{"formula": "Ga3AlN4", "sg": "R3m", "case": "+1.6% uniaxial strain along [11-20]", "xc": "HSE06", "calculated bandgap energy [eV]": 3.3, "experimental value": "Al0.25Ga0.75N (alloy): optical gap 4.2 eV (film, nanostructure, 10 K, approximate absorption edge, waveguide layer in GaN quantum dot heterostructure, photoluminescence excitation)"}
{"formula": "Li3S4Sb", "sg": "P-43m", "case": "biaxial ε∥ = -0.5%, (001) plane", "xc": "HSE06", "calculated bandgap energy [eV]": 2.3}